Calculated properties

## Ga2ZnGeP4 (I-4, No. 82)
r2SCAN results
epitaxial strain on silicon (001) at the optimal symmetry-conserving lattice match: 0.2 %
smallest commensurate supercell area on Si(001) with at most 2% strain: 30 Å²
misfit strain for the best simple symmetry-preserving match to Si(001): 0.2 %
lattice mismatch strain with Si(001) at the best simple match: 0.2 %

## melilite-type Al2Sr2SiO7
r2SCAN results
epitaxial strain on silicon (001) at the optimal symmetry-conserving lattice match: 0.7 %
smallest commensurate supercell area on Si(001) with at most 2% strain: 59 Å²
misfit strain for the best simple symmetry-preserving match to Si(001): 0.7 %
lattice mismatch strain with Si(001) at the best simple match: 0.7 %

## BeSr2Si2O7 (P42/mnm, No. 136)
r2SCAN results
epitaxial strain on silicon (001) at the optimal symmetry-conserving lattice match: 2.2 %
misfit strain for the best simple symmetry-preserving match to Si(001): 2.2 %
lattice mismatch strain with Si(001) at the best simple match: 2.2 %

## zinc-blende GaP (F-43m, No. 216)
r2SCAN results
epitaxial strain on silicon (001) at the optimal symmetry-conserving lattice match: 0.1 %
smallest commensurate supercell area on Si(001) with at most 2% strain: 15 Å²
misfit strain for the best simple symmetry-preserving match to Si(001): 0.1 %
lattice mismatch strain with Si(001) at the best simple match: 0.1 %

## Rb4Ge9 (I4mm, No. 107)
r2SCAN results
epitaxial strain on silicon (001) at the optimal symmetry-conserving lattice match: 2.2 %
smallest commensurate supercell area on Si(001) with at most 2% strain: 222 Å²
misfit strain for the best simple symmetry-preserving match to Si(001): 2.2 %
lattice mismatch strain with Si(001) at the best simple match: 2.2 %